DFT results

* Fe_Ga substitutional defect near the amorphous SiO2–amorphous InGaZnO4 interface, model 2, at a depth of 4.1 Å in amorphous InGaZnO4 from interface 1: TASK (remark: one site in one model; the glass itself may hold the carrier; the same calculation in HSE06 missed its lab check) E(+1/0) − E_V, with E_V of amorphous InGaZnO4 0.02 eV
* O vacancy with added N near the amorphous Al2O3/amorphous InGaZnO4 interface, at a depth of 2.4 Å in amorphous InGaZnO4 from interface 1: HSE06 (remark: one site in one model; a metastable level; the glass itself may hold the carrier; includes a wider rearrangement of the stack; this method missed its lab check) E(+1/0) − E_V, with E_V of amorphous InGaZnO4 2.11 eV